DFT results

According to HISS, W on In's site with added H near the interface of amorphous HfO2 on amorphous In3GaZn2O8 (1.3 Å into the amorphous In3GaZn2O8 from interface 1) (remark: one site in one model; a metastable level in HSE06; the glass itself may hold the carrier; includes a wider rearrangement of the stack; the same calculation in HSE06 missed its lab check) has a transition level above valence band of amorphous In3GaZn2O8 (+2/+1) of 2.62 eV.